Simulation summary

Task: estimate the GGA-PBEsol result for monoclinic Ni3PtGeSi3 [Pm] (under biaxial strain of +1.5% in the (001) plane).
Answer: cell length a 5.313 angstrom, b 3.504 angstrom, lattice parameter c 5.638 angstrom, mass per unit volume 8.356 g/cm^3, average nearest-neighbor distance 2.311 angstrom and distance from platinum to the closest atom in its first coordination shell 2.375 angstrom

Q: What does PBE+D3 give for orthorhombic PbSn2Si [Pmm2] (remark: doubtful)?
A: The density of states within about 0.2 eV of the Fermi energy is 0.086 states/eV per atom.

Q: What does HSE give for TiPtS4 [P2/m]?
A: The computed bandgap energy is 0.91 eV.

Q: What does r²SCAN give for marcasite-type OsP2 (uniaxial strain ∥ [100]: -2%) (remark: doubtful)?
A: The ⟨ε∞⟩ is 16.34 and the zero-frequency electronic refractive index (directional average) is 4.042.